Simulation summary

formula & symmetry & method & calculated band gap [eV] & experiment \\
\hline
orthorhombic RhAsS & Pmn2_1, no. 31 & G0W0 with spin-orbit coupling & 0.73 & RhAsS (phase not stated): band gap = 1.2 eV \\
rhombohedral As4O9 & R-3m, no. 166 & r2SCANh & 4.22 & - \\
orthorhombic NbVO4 & P2_12_12_1, no. 19 & HSE06+D3 & 1.79 & - \\
rhombohedral iron(III) fluoride & - & HSE & 5.46 & - \\